TiNbMo$_4$ (#216) by r²SCAN => minimum optical phonon frequency ω$_{min}$ at the Γ point (imaginary modes negative) 155.1 cm⁻¹